Calculated properties

In the lab, Pd (Fm-3m) shows a shear modulus of 43 GPa (polycrystal, 298 K, coarse-grained, ultrasonic), a Young's modulus of 112 GPa (in tension), a C11 of 234.1 GPa (0 K, adiabatic) and a C12 of 176.04 GPa (single crystal, 300 K). DFT (r2SCAN) predicts that Pd (Fm-3m) has a N(E) within ~0.2 eV of E_F of 2.058 states/eV per atom, a ⟨v_F⟩ of 2.916 10⁵ m/s, a G_H of 39.77 GPa, a Hill-averaged Young's modulus of 111.4 GPa, a C11 of 214.6 GPa and a C12 of 171.6 GPa.
DFT-PBEsol predicts that rock-salt InN (Fm-3m) (+1.5% biaxial strain in the (001) plane, other dimensions held) (remark: doubtful) has a N(E) within ~0.2 eV of E_F of 0.037 states/eV per atom.
PBE+D3(BJ) gives Sn₃SSe₄Te (P3m1) a N(E) within ~0.2 eV of E_F of 0.186 states/eV per atom.
DFT-PBE gives Sr₂NiCoO₆ (P4/mmm) (-2.4% biaxial strain parallel to (100)) a N(E) within ~0.2 eV of E_F of 0.839 states/eV per atom, a degree of spin polarisation around E_F of -77.90 %, a maximum local spin moment of 1.931 μ_B, an E_strain of 11.61 meV/atom and a ⟨σ_∥⟩ (tension positive) of -7.068 GPa.
DFT-PBE gives ordered Hf₀.₂₅Ti₀.₇₅N (Cmmm) (applied [100]–[010] shear of +2.25%) a N(E) within ~0.2 eV of E_F of 0.416 states/eV per atom.
DFT-PBEsol predicts that NbW₆ (C2/m) (+3% biaxial strain parallel to (001)) has a N(E) within ~0.2 eV of E_F of 0.387 states/eV per atom.
DFT (LDA) gives VNiSi (F-43m) a N(E) within ~0.2 eV of E_F of 1.384 states/eV per atom, a ⟨v_F⟩ of 1.456 10⁵ m/s, a degree of spin polarisation around E_F of 71.16 % and a maximum local spin moment of 0.656 μ_B.
DFT-PBE predicts that Sn₂SbIn (Fm-3m) (remark: doubtful) has a N(E) within ~0.2 eV of E_F of 0.680 states/eV per atom and a ⟨v_F⟩ of 8.840 10⁵ m/s.
PBE+rVV10L gives Li₄CaCdGe₂ (R-3m) a N(E) within ~0.2 eV of E_F of 0.230 states/eV per atom.
rev-vdW-DF2 gives NbPI (P-6m2) (pressure: 2 GPa) a N(E) within ~0.2 eV of E_F of 0.629 states/eV per atom.
WC gives RuRh₂CoAl₄ (P4mm) a N(E) within ~0.2 eV of E_F of 0.301 states/eV per atom.
DFT-PBE predicts that ordered W₀.₈₇₅Mo₀.₁₂₅ (C2/m) (+1.6% strain applied along the [010] axis) has a N(E) within ~0.2 eV of E_F of 0.481 states/eV per atom, an E_strain of 4.396 meV/atom and an axial stress under uniaxial loading (tensile positive) of 5.632 GPa.
DFT-PBE predicts that Na2Zn (I4/mcm) (on the lattice of Na2Au) (remark: doubtful) has a N(E) within ~0.2 eV of E_F of 0.401 states/eV per atom.
r2SCAN+rVV10 gives SbAs₇ (Pm) (remark: doubtful) a N(E) within ~0.2 eV of E_F of 0.082 states/eV per atom.
DFT-PBE predicts that CdPbBi2 (P-4m2) (on the lattice of CdGeBi2) has a N(E) within ~0.2 eV of E_F of 0.556 states/eV per atom.
DFT (LDA) gives ScNbSe₄ (P-6m2) (+2.4% biaxial strain in (0001), no Poisson relaxation) a N(E) within ~0.2 eV of E_F of 1.155 states/eV per atom.
SCAN gives ordered Mo₀.₅W₀.₅N (P-6m2) a N(E) within ~0.2 eV of E_F of 0.511 states/eV per atom and a ⟨v_F⟩ of 6.644 10⁵ m/s.
WC gives face-centered cubic Au a N(E) within ~0.2 eV of E_F of 0.283 states/eV per atom and a ⟨v_F⟩ of 13.39 10⁵ m/s.
PW91 gives AgAl (Cmmm) a N(E) within ~0.2 eV of E_F of 0.274 states/eV per atom and a ⟨v_F⟩ of 10.62 10⁵ m/s.
DFT-PBEsol predicts that PbGe₃ (P3m1) has a N(E) within ~0.2 eV of E_F of 0.204 states/eV per atom and a ⟨v_F⟩ of 4.233 10⁵ m/s.
r2SCAN+D3(BJ) predicts that In₂Al₂N₃Sb (P3m1) has a N(E) within ~0.2 eV of E_F of 0.122 states/eV per atom.
DFT-PBE predicts that K₂MoCl₃Br₃ (R3m) has a N(E) within ~0.2 eV of E_F of 0.621 states/eV per atom, a degree of spin polarisation around E_F of 100 % and a maximum local spin moment of 1.631 μ_B.
DFT (r2SCAN) predicts that NiAuMg₂ (P4/mmm) has a N(E) within ~0.2 eV of E_F of 0.445 states/eV per atom and a ⟨v_F⟩ of 6.930 10⁵ m/s.
DFT-PBEsol gives IrPtGe₂ (Pmn2₁) (+1.6% biaxial strain in (001), no Poisson relaxation) a N(E) within ~0.2 eV of E_F of 0.161 states/eV per atom, an E_strain of 10.56 meV/atom and a ⟨σ_∥⟩ (tension positive) of 6.664 GPa.
DFT-PBEsol predicts that BaCuHfO₄ (I4mm) (remark: doubtful) has a N(E) within ~0.2 eV of E_F of 0.102 states/eV per atom.
DFT-PBE gives NiPtCuAl (F-43m) a N(E) within ~0.2 eV of E_F of 0.504 states/eV per atom and a ⟨v_F⟩ of 6.368 10⁵ m/s.
revTPSS gives CoNiAl2 (P21) a N(E) within ~0.2 eV of E_F of 0.757 states/eV per atom.
DFT (LDA) gives CaGe₂ (I4/mmm) a N(E) within ~0.2 eV of E_F of 0.435 states/eV per atom and a ⟨v_F⟩ of 8.741 10⁵ m/s.
DFT-PBEsol gives Mn4HgPb (P-6m2) (-1.2% biaxial strain in the (10-10) plane) a N(E) within ~0.2 eV of E_F of 0.912 states/eV per atom, a degree of spin polarisation around E_F of 15.95 %, a maximum local spin moment of 3.362 μ_B and a ⟨σ_∥⟩ (tension positive) of -1.714 GPa.
DFT (r2SCAN) predicts that CoAg (P4/nmm) has a N(E) within ~0.2 eV of E_F of 0.592 states/eV per atom, a ⟨v_F⟩ of 4.719 10⁵ m/s, a degree of spin polarisation around E_F of -54.27 % and a maximum local spin moment of 2.006 μ_B.
revTPSS gives Hf₃NbN₄ (R-3m) a N(E) within ~0.2 eV of E_F of 0.339 states/eV per atom.
PBE+D3(BJ) predicts that LiBTe2 (P3m1) has a N(E) within ~0.2 eV of E_F of 0.331 states/eV per atom and a ⟨v_F⟩ of 3.775 10⁵ m/s.